Simulation summary

## Ga2SeS, isolated sheet, uniaxial Δa/a_0 = +1%, with a the shortest lattice vector
DFT-PBE results
computed smallest direct gap: 2.047 eV

## Ru2CSi (P2_1)
DFT-PBE results
remark: doubtful: it includes the strain energy of another functional's geometry
energy of formation: 0.2 eV/atom